Simulation summary

When tetragonal InAlP2 (P-4m2, no. 115) (+1.5% isotropic strain within the (100) plane) is calculated with PBEsol, the mean atomic volume is 23.2 Å3/atom. We ran SevenNet-0 (machine-learned potential) on monoclinic H4ZnO2Br2 (C2/m, no. 12) and found that its lowest zone-centre optic mode frequency (negative when imaginary) is -82.92 cm-1. When trigonal CdTiTeO6 (P312, no. 149) is calculated with PBEsol, the electron effective mass is 0.43 m_e. We ran PBEsol on 33R-SiC (R3m) (+0.5% biaxial strain in the (11-20) plane) and found that its static k value is 10.7. Experimentally, unstrained SiC (3C and 6H) has a static permittivity of 9.7. When orthorhombic Sr2Sb2O7 (Imma, no. 74) is calculated with r2SCAN+D4, the average electronic part of the relative permittivity is 3.696 and the zero-frequency electronic refractive index (directional average) is 1.922. We ran LDA (VWN) on tetragonal Cu3Si (P4/mmm, no. 123) (constrained to the Ru3Si lattice) and found that its calculated Eg is 0.00 eV. We ran optPBE-vdW on Hf2W3Mn (R-3m) and found that its mean atomic volume is 17.4 Å3/atom. We ran rVV10 on orthorhombic Ti5VNiPd (Pmm2, no. 25) (+3% isotropic strain within the (100) plane) and found that its mean density of states in a window of roughly ±0.2 eV centred on EF is 1.234 states/eV per atom. We ran optB88-vdW on Nb3VZn2C2 (P3m1) (remark: doubtful: it includes the strain energy of another functional's geometry) and found that its formation energy is -0.38 eV/atom. We ran CHGNet 0.3.0 (machine-learned potential) on orthorhombic V2MoO8 (Cmm2, no. 35) (uniaxial [001] strain of +2%, laterally clamped) and found that its strain energy is 0.897 meV per atom and its tension-positive uniaxial stress is 0.917 GPa. We ran HSE06 on Cu2GeTe3 (Imm2) (+2% biaxial strain in the (010) plane) and found that its mean atomic volume is 27.8 Å3/atom. When cubic TiOs2Si (Fm-3m, no. 225) is calculated with PBEsol, the mean atomic volume is 13.4 Å3/atom.